{"compound": "V2Mn", "space_group": "I4/mmm", "system": "(110) in-plane biaxial strain of -1.5%", "method": "DFT (LDA)", "calculated VBM–CBM gap [eV]": 0.00}
{"compound": "Ti3V2CrN6", "space_group": "C2/m", "method": "DFT-PBEsol", "V/N [Å³/atom]": 8.8}
{"compound": "PtCu", "space_group": "Pmma", "method": "r2SCAN+rVV10", "E_form [eV atom⁻¹]": -0.12}
{"compound": "AuGaTe2", "space_group": "I-42d", "method": "DFT-PBEsol", "minimum optical phonon frequency ω_min at the Γ point (imaginary modes negative) [cm⁻¹]": 23.88}
{"compound": "BaCd4La", "space_group": "F-43m", "system": "constrained to the BaMg4La lattice", "method": "DFT-r2SCAN", "electrical resistivity at 300 K [μΩ-cm]": 67.5}
{"compound": "CuHg2GaSe4", "space_group": "I-4", "system": "shear strain of +1.5% between the [110] and [001] directions", "method": "SevenNet-0 (machine-learned potential)", "minimum optical phonon frequency ω_min at the Γ point (imaginary modes negative) [cm⁻¹]": 29.24}
{"compound": "ZrAuGa", "space_group": "P63mc", "method": "r2SCAN+SOC", "E_form [eV atom⁻¹]": -0.73}
{"compound": "Al5PAsSb3", "space_group": "R3m", "method": "r2SCAN+D4", "remark": "doubtful: it includes the strain energy of another functional's geometry", "E_form [eV atom⁻¹]": -0.34}
{"compound": "MgRuGa", "space_group": "Pmmm", "method": "SOGGA", "Poisson's ratio (Voigt–Reuss–Hill average)": 0.291, "isotropic aggregate V_P [km s⁻¹]": 5.496, "speed of sound (shear waves, polycrystal) [km s⁻¹]": 2.981, "Debye temperature from elastic constants [K]": 379.1}
{"compound": "Y2GaN3", "space_group": "Immm", "method": "optB88-vdW", "V/N [Å³/atom]": 13.4}
{"compound": "Y3Ir2Zn", "space_group": "P4/mmm", "system": "constrained to the Y3Ir2Au lattice", "method": "DFT-PBEsol", "direction-averaged Drude plasma frequency [eV]": 4.191, "free-carrier plasma energy in the ab plane [eV]": 4.592, "c-axis unscreened plasma energy [eV]": 3.246, "orientationally averaged ρλ figure of merit [10⁻¹⁶ Ω m²]": 14.10, "bulk resistivity × MFP, basal plane [10⁻¹⁶ Ω m²]": 11.79, "out-of-plane (c-axis) ρλ product [10⁻¹⁶ Ω m²]": 23.17}
{"compound": "CuPt3", "space_group": "Pmmm", "method": "r2SCAN-L", "E_form [eV atom⁻¹]": -0.06}